First-principles data

crystal  space group  system  method  remark  result
MoNbS4  Pmn2_1  -  DFT (PBEsol)  -  density of states within about 0.4 eV of the Fermi energy 0.593 states/eV per atom
Ni8GeSi7  Cm  Ag dopant on a Ni site (site 4 of 6), 12.5% Ag substitution  r2SCAN meta-GGA  -  density of states within about 0.4 eV of the Fermi energy 0.311 states/eV per atom
AlCuLi6  P-6m2  -  DFT (PBEsol)  -  density of states within about 0.4 eV of the Fermi energy 0.372 states/eV per atom; VRH shear modulus G 8.77 GPa; Young's modulus (Voigt–Reuss–Hill average) 23.71 GPa; second-order elastic constant C11 39.86 GPa; second-order elastic constant C12 29.74 GPa; second-order elastic constant C13 8.93 GPa
Si2GeC  P1  neutral antisite C on the Si sublattice (site 4 of 6), 36-atom supercell  MS2  -  density of states within about 0.4 eV of the Fermi energy 0.041 states/eV per atom
MoTiS4  P-6m2  Hf dopant on a Ti site, 1/4 substitution  GFN1-xTB (tight binding)  doubtful: it relaxed to a cell whose proportions differ from the given one's by over 8%  density of states within about 0.4 eV of the Fermi energy 0.428 states/eV per atom
GeSSe  P3m1  neutral S vacancy (site 2 of 2), 24-atom supercell  DFT-LDA  -  density of states within about 0.4 eV of the Fermi energy 0.232 states/eV per atom
Ti4C3  C2/m  Pb dopant on a Ti site (site 1 of 2), doped with 25% lead and biaxially strained by +3% in the (10-10) plane  r2SCAN meta-GGA  -  density of states within about 0.4 eV of the Fermi energy 0.505 states/eV per atom
W2MoCrN4  Cm  -  DFT (PBE)  -  density of states within about 0.4 eV of the Fermi energy 0.537 states/eV per atom; electron spin polarization in an energy window around E_F 19.18 %; maximum local spin moment 1.587 μ_B